DFT results

crystal	case	functional	remark	quadrupole coupling C_Q of ¹⁷O [MHz]	field-gradient asymmetry η
InGaZnO<sub>4</sub> in the amorphous phase	O atom (bonded to 1 In, 2 Ga and 2 Zn at 1.95 to 2.52 Å), defect-free, melt-quenched sample 6	DFT-r2SCAN	such values missed their lab check; a learned potential made the glass	1.46	0.61